orthorhombic LiGaSSe [I2₁2₁2₁, #24], (010) biaxial strain, ε∥ = -3%, ε⊥ = 0
functional: SevenNet-0 (machine-learned potential)
E_strain: 10.74 meV/atom
average in-plane normal stress (+ tensile, − compressive): -2.747 GPa

hexagonal MgCN₂ [P6₃/mmc, #194], +0.75% shear deformation between [1-100] and [11-20]
functional: PBEsol
E_strain: 0.094 meV/atom
τ_shear: 0.384 GPa